Calculated properties

HgCdS2 in #33 / derived from HSE06 and from an estimate of the branch point (r²SCAN+rVV10) / shifted charge neutrality level (CNL) relative to the CBM 0.04 eV